First-principles data

Crystal, Space group, System, Theory, Remark, Result
C2NTi3, "P-3m1, no. 164", (10-14) surface plane, the study of adsorption in HSE06 (starting from r2SCAN's structures), -, DFT-HSE06 adsorption energy of atomic hydrogen -0.46 eV; DFT-HSE06 adsorption energy of atomic chlorine -1.28 eV; difference in adsorption energies (H minus Cl) at the HSE06 level 0.82 eV
CaO10Si2Sr5, "P4cc, no. 103", (102) surface plane, the study of adsorption in HSE06 (starting from r2SCAN's structures), on one of two sides that nearly tie; at this coverage, DFT-HSE06 adsorption energy of atomic hydrogen 0.18 eV